When tetragonal Y2Lu2C3 [I-4, No. 82] is calculated with r2SCAN+rVV10, the E_form is -0.47 eV/atom.

When orthorhombic BeBCN3 [C2221, No. 20] is calculated with DFT (r2SCAN), the elastic shear modulus is 341 GPa and the elastic modulus (E) is 774 GPa.

We ran DFT (r2SCAN) on tetragonal TaTe2 [I4/mmm, No. 139] and found that its elastic shear modulus is 21 GPa and its elastic modulus (E) is 54 GPa.

We ran hybrid DFT (HSE06) on trigonal W18CS35 [P3m1, No. 156] and found that its calculated Eg is 0.96 eV.

We ran DFT (r2SCAN) on the Cu interstitial in tetragonal VZn4Li3S8 [P-4, No. 81] (remark: with one Li atom pushed out of its site) and found that its binding energy for single-Cu insertion is 0.50 eV and its volume occupied by a single inserted Cu atom is 0.6 Å³.

We ran DFT (r2SCAN) on a (001) slab of monoclinic CeTe2O6 [P21/c, No. 14] and found that its γ_surf is 0.48 J m⁻².

We ran DD-RSH-CAM with spin-orbit coupling on cubic ScAgCs2Cl6 [Fm-3m, No. 225] and found that its calculated Eg is 7.16 eV.

We ran hybrid DFT (HSE06) on tetragonal Mg2Rb3BrCl6 [P4/mmm, No. 123] and found that its calculated min. direct gap is 5.84 eV.

When tetragonal TaCu7AcBa16Te7O48 [P4/m, No. 83] is calculated with r2SCAN+U, the E_form is -2.23 eV/atom.

We ran DFT (r2SCAN) on rhombohedral Ru8HgTl7O28 [R-3m, No. 166] and found that its compression modulus is 172 GPa.

We ran DFT (r2SCAN) on hexagonal Pd2K [P63/mmc, No. 194] and found that its density is 6.96 g cm⁻³, its energy above the convex hull of competing phases is 19 meV per atom, its cohesive energy is 3.05 eV/atom and its density of states at the Fermi level is 0.67 per eV per atom.

When the (2-1-13) surface of CaTiO3 [R-3] is calculated with DFT (r2SCAN), the γ_surf is 0.98 J m⁻².

When triclinic N3H12KSn4F12 [P1, No. 1] is calculated with DFT (r2SCAN), the magnetic moment is 0.00 μB/atom.

When orthorhombic CuLaTe2 [Pnma, No. 62] is calculated with DD-r2SCANH with spin-orbit coupling, the calculated Eg is 1.41 eV.

We ran DFT (r2SCAN) on cubic TiCa2O4 [Fd-3m, No. 227] and found that its compression modulus is 133 GPa.

When a (3-2-12) slab of rhombohedral Pt4Zr3 [R-3, No. 148] is calculated with DFT (r2SCAN), the vacuum work function is 4.14 eV.

When a neutral Ga-site vacancy in trigonal Ga5As3Te3 [P31m, No. 157] (Ga-rich) is calculated with DFT (r2SCAN), the E_f is 2.45 eV.

We ran DFT (r2SCAN) on rhombohedral Mo6InSe2S6 [R-3, No. 148] and found that its magnetic moment is 0.00 μB/atom.

When Ni9Zn11 [P4/m] is calculated with DFT (r2SCAN), the magnetic moment is 0.00 μB/atom.

We ran DFT (r2SCAN) on cubic NbCuBa2O6 [Fm-3m, No. 225] and found that its highest magnetic moment on any atom is 0.97 μ_B, its net magnetization is 0.00 T and its energetic preference for ferromagnetism over the lowest-lying alternative ordering is -107 meV per magnetic atom.

We ran DFT (r2SCAN) on orthorhombic CoFeHf [Imma, No. 74] and found that its current spin polarisation (positive for majority spin) is 24 %, its minimum directional plasma frequency is 3.51 eV, its maximum plasma frequency over all directions is 3.79 eV, its ρλ product is 13.7 10⁻¹⁶ Ω m², its ρ × λ (best axis) is 13.0 10⁻¹⁶ Ω m² and its ρ × λ (worst-case axis) is 14.6 10⁻¹⁶ Ω m².

We ran DFT (r2SCAN) on monoclinic AgLi48O22N [Pm, No. 6] (ISPIN = 1) and found that its mean atomic volume is 8.1 Å³/atom.

When CuMg2InS4 [I-42m] is calculated with DFT (r2SCAN), the mean atomic volume is 21.9 Å³/atom.

When orthorhombic KBa2NbO6 [Pnma, No. 62] is calculated with DFT (r2SCAN), the compression modulus is 58 GPa.

When the (001) surface of TiPd3Zn2 [P2/m] is calculated with DFT (r2SCAN), the γ_surf is 1.15 J m⁻².

We ran DFT (r2SCAN) on a (0001) slab of 1T-PtTe2 and found that its adsorption energy E_ads of H at the r2SCAN level is 0.55 eV, its OOH adsorption energy using the regularized-restored SCAN (r²SCAN) functional is 4.46 eV and its r²SCAN adsorption energy difference ΔE_H − ΔE_OOH is -3.91 eV.

When orthorhombic Zn3Mg7O10 [Pmmn, No. 59] is calculated with hybrid DFT (HSE06), the magnetic moment is 0.00 μB/atom.

Experiment gives Na2GeO3 (Cmc21) a density of 3.31 g/cm³ (orthorhombic). We ran DFT (r2SCAN) on orthorhombic Na2GeO3 [Cmc21, No. 36] and found that its density is 3.35 g cm⁻³, its energy above the convex hull of competing phases is -60 meV per atom and its cohesive energy is 4.37 eV/atom.

When Nd6CuW2O13Cl5 [P-1] is calculated with hybrid DFT (HSE06) (remark: 4f levels left out), the calculated Eg is 3.20 eV.

We ran DFT (r2SCAN) on tetragonal AlGa2Ta [I4/mmm, No. 139] and found that its compression modulus is 142 GPa.

When CuGeO3 [P-62m] is calculated with r2SCAN+U+rVV10, the highest magnetic moment on any atom is 0.73 μ_B, the net magnetization is 0.00 T and the energetic preference for ferromagnetism over the lowest-lying alternative ordering is -14 meV per magnetic atom.

When Pb3Er8Bi5Te24 [Cm] is calculated with r2SCAN+rVV10 (remark: 4f moments left out), the magnetic moment is 0.00 μB/atom.